{"compound": "Cd2AlPO2", "space_group": "Cmc21", "method": "PBEsol", "remark": "doubtful", "mean electronic relative permittivity": 7.542, "long-wavelength refractive index (mean over directions)": 2.746}
{"compound": "lithium zinc phosphate", "space_group": "No. 82", "system": "uniaxial ε_[100] = +1%, ε_⊥ = 0", "method": "r2SCAN+D3(BJ)-ATM", "mean electronic relative permittivity": 2.587, "long-wavelength refractive index (mean over directions)": 1.609}
{"compound": "Ga3AlO4", "space_group": "No. 5", "method": "PBEsol", "mean electronic relative permittivity": 4.685, "long-wavelength refractive index (mean over directions)": 2.165}
{"compound": "Rb2P5N", "space_group": "Fmmm", "method": "r2SCAN+D3(BJ)", "remark": "doubtful", "mean electronic relative permittivity": 5.234, "long-wavelength refractive index (mean over directions)": 2.288}
{"compound": "Sn2CaSrS4", "space_group": "No. 10", "method": "r2SCAN", "mean electronic relative permittivity": 7.436, "long-wavelength refractive index (mean over directions)": 2.727}
{"compound": "AlNaCs2Br5F", "space_group": "No. 107", "method": "r2SCAN", "mean electronic relative permittivity": 2.944, "long-wavelength refractive index (mean over directions)": 1.716, "birefringence (extraordinary less ordinary index)": -0.039}
{"compound": "ZnCd4Te5", "space_group": "No. 160", "method": "PBEsol", "remark": "doubtful", "mean electronic relative permittivity": 9.144, "mean lattice thermal conductivity at 300 K [W/(m K)]": 4.246, "lattice thermal conductivity across the c axis at 300 K [W/(m K)]": 4.285, "lattice thermal conductivity along the c axis at 300 K [W/(m K)]": 4.168, "mean lattice thermal conductivity at 300 K with a single isotope of each element [W/(m K)]": 4.316, "long-wavelength refractive index (mean over directions)": 3.024}
{"compound": "RbBaHgBi", "space_group": "F-43m", "method": "PBEsol", "remark": "doubtful", "mean electronic relative permittivity": 19.75, "mean lattice thermal conductivity at 300 K [W/(m K)]": 0.376, "mean lattice thermal conductivity at 300 K with a single isotope of each element [W/(m K)]": 0.376, "long-wavelength refractive index (mean over directions)": 4.444}